Crystal & Space group & Case & Theory & Remark & Result \\
\hline
tetragonal Bi$_2$O$_2$BrI & #99 & - & MACE-MPA-0+D3(BJ) (machine-learned potential) & - & formation energy -1.38 eV/atom \\
tetragonal MoZrC$_2$ & #123 & -0.75% biaxial strain in the (001) plane & DFT-LDA & - & average DOS within approximately ±0.2 eV of the Fermi level 0.428 states/eV per atom; mean carrier speed at the Fermi energy 6.203 10⁵ m/s \\
monoclinic GaAlHgS$_4$ & #3 & +1.5% shear strain between [010] and [100] & MACE-MPA-0 (machine-learned potential) & - & elastic strain energy 0.514 meV atom⁻¹; shear stress 0.464 GPa \\
trigonal YSc4BN6 & P3m1 & - & GGA-PBEsol & doubtful: the gap is so narrow that the bands may be crossed or inverted & calculated band gap E$_g$ 0.04 eV \\
monoclinic Ta$_2$HfPbSe$_8$ & #8 & - & HSE & - & calculated band gap E$_g$ 0.67 eV \\
Hf3S5Se & - & sheet & RPBE & - & hole effective mass (harmonic mean over directions) 0.266 mₑ \\
monoclinic Ge$_2$Si$_5$C$_5$ & #8 & at 16 GPa & DFT-LDA & - & volume 11.3 Å³ per atom \\
BiSbSTe$_2$ & - & sheet & HSEsol & - & E$_{vac}$ − E$_{CBM}$ 4.36 eV \\